Calculated properties

crystal & system & functional & remark & result \\
\hline
gas-phase reaction Ni(CO)3(CNMe) → Ni(CO)3 + CNMe & CNMe: methyl isocyanide & ωB97M-V//PBE0-D3(BJ) & this method missed its lab check; unsure, as CCSD(T) disagrees & bond dissociation enthalpy at 298 K 106.3 kJ/mol; reaction Gibbs free energy at 298 K and 1 bar 66 kJ/mol; reaction Gibbs free energy at 500 K and 1 bar 36 kJ/mol; reaction Gibbs free energy at 700 K and 1 bar 6 kJ/mol \\
wurtzite AlN co-doped with Sr (4.17% of cation sites) and Ti (4.17% of cation sites) & stress-free, Al₄₄Sr₂Ti₂N₄₈ SQS supercell, one configuration & r2SCAN+rVV10 & - & ρ 3.423 g cm⁻³; effective polar phonon frequency perpendicular to c 641 1/cm; effective IR-active phonon frequency for E ∥ c 553 1/cm \\
SiO₂(101) (α-cristobalite, single SiOH: 4.9 nm⁻²) & O atom (in H3O3Si; bonded to 2 O) of the adsorbed product of the step O-SiH3* + O3 → O-SiH2(OOOH)* (earlier: SiH3(NiPr2) binds at O-H and loses NiPr2 as HNiPr2), areal coverage of 0.61 per square nanometer & HSE06 ΔSCF on r2SCAN+rVV10 geometries & not checked against measurements; the product may have lower forms; less sure, as electrons probably drifted into a level that the hole pulls down & core-level O 1s binding-energy shift (relative to O bonded to 2 O in gaseous O3) -6.35 eV \\
Ru(0001), with a quarter layer of O in hcp hollows (2×2) & C atom (bonded to 3 H and C; 2.1 Å above the adsorbate-free surface's top heavy atom) of intact adsorbed acetylacetone (enol), coverage 0.99 per nm² & r2SCAN ΔSCF on r2SCAN+rVV10 geometries & not checked against measurements & core-level C 1s binding-energy shift (relative to C bonded to 3 H and C in gaseous Hacac, 1.50 Å from its heavy neighbour, after adding the adsorbate-free surface's work function) -1.00 eV; initial-state part of the C 1s shift (relative to C bonded to 3 H and C in gaseous Hacac, 1.50 Å from its heavy neighbour, after adding the adsorbate-free surface's work function) 1.15 eV; final-state (screening) part of the C 1s shift (relative to C bonded to 3 H and C in gaseous Hacac, 1.50 Å from its heavy neighbour, after adding the adsorbate-free surface's work function) -2.15 eV \\
amorphous Ta₂O₅ surface with an OH density of 4.7 nm⁻² & H2 adsorbed on a full inhibitor layer of butanethiol (bound by BuSH + OH* → C4H9S* + H2O; 3.1 per nm²), lateral cell area: 1.27 nm² & optB88-vdW//r2SCAN+rVV10 & r2SCAN+rVV10 missed its lab check on layers' densities and losses; one patch of a glass that a learned potential made; the slab has a lower form & molecular adsorption energy (negative if bound) -0.08 eV \\
OH-terminated amorphous HfO₂ (6.7 OH nm⁻²) & surface Hf atom (bonded to 6 O, and to F of the adsorbate; 3.1 Å below the adsorbate-free surface's top heavy atom) beside reacted XeF2 (split into Xe (with no bond to the surface) and 2 × F (on Hf)), areal coverage of 0.84 per square nanometer & HSE06 ΔSCF on r2SCAN+rVV10 geometries & its lab check passed, but had no case like this; one small patch, and a learned potential made the glass; other products may be lower; less sure for a transition metal in a compound & Hf 4f7/2 BE shift from the substrate signal 0.20 eV \\
Ir(111) with a quarter monolayer of O adsorbed at fcc hollows in a (2×2) pattern & surface Ir atom (bonded to 9 Ir, and to Si of the adsorbate; 1.2 Å below the adsorbate-free surface's top heavy atom) beside reacted SiH3 (split into Si (on Ir and O), OH (with O from the slab, with no bond to the surface) and 2 × H (on Ir)), areal coverage of 0.98 per square nanometer & r2SCAN on r2SCAN+rVV10 geometries & other products may be lower & ground-state Bader charge of Ir -0.51 e; final-state Bader charge of Ir, including the core-hole charge -0.61 e \\
a-Si₃N₄ with 4.3 NH₂/nm² and 4.3 NH/nm² & reaction N-H* + MoCl5 → N-MoCl4* + HCl at a full inhibitor layer of trichloro(propyl)silane (bound by Si(nPr)Cl3 + H* → SiC3H7Cl2* + HCl; 2.6 per nm²), less one molecule per cell,, lateral cell area: 1.16 nm² & r2SCAN+rVV10 & not checked against measurements; its edge-sharing tetrahedra may be unusually reactive; one patch of a glass that a learned potential made; the separated products may be too high; the slab has a lower form & ΔE, separated reactants → separated products 0.11 eV \\
the reaction Co(acac)2(g) + SiCl4(g) + 3 H2(g) → CoSi(s) + 2 CH2CCHCCH(g) + 4 HCl(g) + 4 H2O(g) & acac: acetylacetonate & RPBE//rev-vdW-DF2 & this method missed its lab check, putting depositions too far uphill & reaction energy (electronic) 7.88 eV; reaction free energy ΔG(T = 200 °C, p_i = 1 bar for each gas) 3.35 eV; reaction free energy ΔG(T = 300 °C, p_i = 1 bar for each gas) 2.45 eV; reaction free energy ΔG(T = 400 °C, p_i = 1 bar for each gas) 1.56 eV \\
one Hf atom on suspended graphene with a hexa-vacancy comprising one hexagonal ring & - & r2SCAN+rVV10 & this method missed its lab check & depth of the deepest binding site below the free-atom energy (positive if bound) 10.25 eV; energy of the Hf atom at its global minimum site, bulk Hf as reference -3.56 eV; relative energy of the deepest site (zero: adatom on pristine sheet) -8.61 eV \\
amorphous-phase InGaZnO₄ & O vacancy (charge +1; the missing O was bonded to 2 Ga and 1 Zn; nearest metals Ga at 2.3 Å, Zn at 2.7 Å, Ga at 3.2 Å, Ga at 3.3 Å and Zn at 3.5 Å) & HSE06 on r2SCAN geometries & not checked against measurements; a learned potential made the glass; this form is never the stable one in HSE06 & rms EPR linewidth ΔB_rms (whole pattern, In, Ga and H hyperfine structure) 55.0 mT; standard deviation of the full EPR spectrum due to In, Ga and H hyperfine splittings excluding the largest-contributing nucleus 4.0 mT; effective fraction of the ~170-atom cell over which the spin is delocalised (participation ratio) 0.041 \\
surface-bound SiH₂F₂ on silicon-terminated NbSi₂(101̄2) & - & rev-vdW-DF2 & some starts fell apart, so it may be short-lived & minimum bond length from adsorbed-species silicon to surface niobium 2.69 Å; nearest-neighbour distance from adsorbate Si to surface Si 2.70 Å; minimum bond length from adsorbed-species hydrogen to surface niobium 1.90 Å; d_F–Si of the adsorbed species 1.62 Å; longest Si–H bond in the adsorbed species 1.68 Å \\
isolated neutral Cr–Br atom pair & ΔE = E_pair − ΣE_atom, lowest electronic state identified & scalar-relativistic ωB97M-V & not checked against measurements & interaction energy ΔE_int at 1.2 Å 47.90 eV; interaction energy ΔE_int at 1.3 Å 30.50 eV; interaction energy ΔE_int at 1.4 Å 19.15 eV; interaction energy ΔE_int at 1.5 Å 11.61 eV; interaction energy ΔE_int at 1.6 Å 6.282 eV; interaction energy ΔE_int at 1.8 Å 0.231 eV \\
wurtzite GaN with Zn on 12.5% of the cation sites and Ti on 12.5% of the cation sites & stress-free, one quasi-random Ga36Zn6Ti6N48 cell, single domain & DFT-HSE06 & the same calculation in r2SCAN+rVV10 missed its lab check & piezoelectric strain coefficient d33 3.9 pm/V; piezoelectric strain coefficient d31 -1.7 pm/V; piezoelectric strain coefficient d15 -2.4 pm/V; film piezoelectric modulus d33,f under substrate clamping, along c 2.72 pm/V \\
TiN(100) (clean surface) & reaction [C4H9S]* + MoOF4 → F* + [C4H9S]MoOF3* at a full inhibitor layer of butanethiol (bound by BuSH → C4H9S* + ½ H2; 5.6 per nm²), less one molecule per cell,, in-plane cell area 1.78 nm², pressure of the gas 10 Pa & transition-state theory on optB88-vdW//r2SCAN+rVV10 & not checked against measurements; from a constrained structure, not a true saddle; the adsorbed precursor is ionized, so this holds only at about one per cell; the rate leaves out the wait in a deeper state, so may be far too fast; the reference layer relaxed to a lower form; the top may be a constrained point on the way into the layer; with estimated vibrations & log10 of the rate constant from the adsorbed state in s⁻¹ at 400 °C 8.2 \\
freestanding (110)-oriented Hf₀.₅Zr₀.₅O₂ thin film 8 cation layers thick, cut from the ferroelectric orthorhombic Pca2_1 phase & c-axis polarization, plane-by-plane Hf/Zr alternation, top and bottom each with 1 × (2 Cl in place of one O) per 37 Å² cell & one-shot HSE06 on r2SCAN+rVV10 orbitals and geometries & not checked against measurements; the k-mesh can miss a band edge & mean IE of the two faces 9.04 eV; electron affinity χ (two-surface average) 3.83 eV; calculated band gap (counting any surface states) 5.22 eV \\